WSiC$_{2}$ (P3m1)
functional: r2SCAN meta-GGA
density of states within about 0.4 eV of the Fermi level: 0.338 states/eV per atom

stage-2 LiC$_{12}$, uniaxial [1-100] strain of +2.4%, laterally clamped
functional: PBE+D3(BJ)
density of states within about 0.4 eV of the Fermi level: 0.129 states/eV per atom
energy relative to the unstrained cell: 14.57 meV/atom
uniaxial stress, positive in tension: 22.50 GPa

Cd$_{4}$CuGaO$_{6}$ (P2/m)
functional: DFT (PBE)
remark: doubtful
density of states within about 0.4 eV of the Fermi level: 0.190 states/eV per atom

SnGeSe$_{4}$ (P-3m1)
functional: DFT-LDA
density of states within about 0.4 eV of the Fermi level: 0.310 states/eV per atom